Calculated properties

We ran DFT (PBEsol) on FrTl2NbSe4 (I-42m, tetragonal) and found that its formation energy is -0.69 eV per atom.
We ran PET-OMAD-S (machine-learned potential) on Ta2WSi2 (P4/mbm, tetragonal) and found that its formation energy is -0.51 eV per atom.
We ran AM05 on Cu4Fe2SiGeS8 (Pm, monoclinic) (remark: doubtful: it includes the strain energy of another functional's geometry) and found that its formation energy is -0.29 eV per atom.
When cubic YOH (F-43m, cubic) is calculated with RPA@r²SCAN, the formation energy is -2.52 eV per atom.
When TaNiSi4 (R-3m) is calculated with HSE06 hybrid DFT (remark: doubtful: it includes the strain energy of another functional's geometry), the formation energy is -0.21 eV per atom.
When VPt2Se4Te2 (C2/m, monoclinic) is calculated with TPSS (remark: doubtful: it includes the strain energy of another functional's geometry), the formation energy is -0.34 eV per atom.
We ran DFT (PBEsol) on Ir2AgAuSn8 (I4/mmm, tetragonal) and found that its formation energy is -0.18 eV per atom.
We ran r2SCAN meta-GGA on MnCo3Se4 (P-43m, cubic) (remark: doubtful) and found that its formation energy is -0.41 eV per atom.